| Formula | Space group | Case | Theory | Remark | Electron band mass [mₑ] | lab value |
|---|---|---|---|---|---|---|
| TiRuBi2O6 | R3, No. 146 | - | GGA-PBEsol | - | 0.27 | - |
| AlSc2InN4 | I-4m2, No. 119 | - | GGA-PBE | - | 0.48 | - |
| GeSc2Te4 | I-4m2, No. 119 | - | GGA-PBE | doubtful: the gap is so narrow that the bands may be inverted | 0.41 | - |
| AlGa5P4As2 | P3m1, No. 156 | under uniaxial strain of -1.6% in the [11-20] direction | GGA-PBEsol | doubtful: the gap is so narrow that the bands may be inverted | 0.21 | - |
| 4H-SiC | P63mc | -3.6% biaxial strain in the (0001) plane, other dimensions held | LDA | - | 0.35 | unstrained SiC (4H, P63mc): electron mass 0.36 m_e (300 K) |
| YScAlN3 | Cm | - | r²SCAN | doubtful | 0.33 | - |
| Al3P2As | P3m1, No. 156 | - | revPBE | - | 0.32 | - |
| Li2TaNbS6 | R3 | - | r²SCAN | - | 0.54 | - |
| Al6Te2Se3S | Cm, No. 8 | - | r2SCAN+D3(BJ) | doubtful | 0.48 | - |
| InCsCl4 | P42/nmc, No. 137 | (001) plane strained biaxially by -2.25%, remaining dimensions unchanged | GGA-PBEsol | - | 0.56 | - |
| Hf3ZrSe8 | Pmm2 | - | GGA-PBE | doubtful: the gap is so narrow that the bands may be inverted | 0.47 | - |
| Zn3Hg2S4Se | Imm2, No. 44 | shear strain of +3% between the [100] and [010] directions | GGA-PBE | - | 0.06 | - |
| calcium-ferrite-type Co2CaO4 | - | under uniaxial strain of -0.5% in the [100] direction | r²SCAN | - | 1.85 | - |
| TiHfSiGeO8 | Imm2, No. 44 | - | GGA-PBEsol | - | 0.59 | - |
| Cd5Se4Te | I-4m2, No. 119 | - | optB88-vdW | doubtful: the gap is so narrow that the bands may be inverted | 0.03 | - |
| ZnCdGeO4 | Imma, No. 74 | - | GGA-PBE | - | 0.21 | - |
| HfSc2SiO7 | Cm, No. 8 | - | GGA-PBEsol | - | 2.22 | - |
| Al3ScN4 | P3m1, No. 156 | fixed GaAl3N4 cell | LDA | - | 0.92 | - |
| PbSi5N8 | R-3m, No. 166 | - | r²SCAN | - | 0.30 | - |
| HfSnSiO6 | P2, No. 3 | under uniaxial strain of +3% in the [010] direction | LDA | - | 0.77 | - |
| HfGe2SiO8 | Pmmm, No. 47 | under uniaxial strain of +1% in the [001] direction | LDA | - | 0.33 | - |
| AlInSc2O6 | P-6m2, No. 187 | - | GGA-PBEsol | - | 0.55 | - |
| cubic SnCaO3 | - | under 1.5 GPa pressure | GGA-PBE | - | 0.21 | - |
| Na2Ba2H3F3 | P-4m2 | at 3 GPa | mBJ | - | 1.06 | - |